Calculated properties

ε-Cu3Sn (Pmmn), +2.4% biaxial strain in the (001) plane, other dimensions held; DFT (PBE); density of states N(E) averaged over approximately EF ± 0.2 eV 0.272 states/eV per atom